| formula | symmetry | case | functional | remark | result |
|---|---|---|---|---|---|
| C12Cl8N4Se2 | C2/m | - | r2SCAN+D4 | - | average volume per atom 17.4 Å³/atom |
| TeSe3O | P1 | +1.5% uniaxial strain along [010] | mTASK | - | calculated E_g (direct) 1.933 eV |
| Nb3Cu5 | P4/mmm | - | SevenNet-l3i5 (machine-learned potential) | doubtful: it relaxed to a cell whose proportions differ from the given one's by over 8%; without LO-TO splitting | maximum zone-center phonon frequency (no LO-TO splitting) 217 cm⁻¹ |
| TiZr2Se3Te2S | Cm | - | rev-vdW-DF2 | - | average volume per atom 25.7 Å³/atom |